Computed values

r2SCAN+rVV10 run on MgIn2Se4 (#121) (remark: without LO-TO splitting) finished: highest optical phonon frequency at Γ = 289 cm-1
r2SCAN+rVV10 run on ordered Cs0.5Rb0.5Cl (#123) (remark: without LO-TO splitting) finished: highest optical phonon frequency at Γ = 161 cm-1